Calculated properties

Compound & Space group & Method & Result \\
\hline
AgCu$_4$Sm & F-43m & r2SCAN meta-GGA & mean atomic volume 15 A^3/atom \\
antiperovskite CTlY$_3$ & - & r2SCAN meta-GGA & enthalpy of formation -0.6 eV atom⁻¹ \\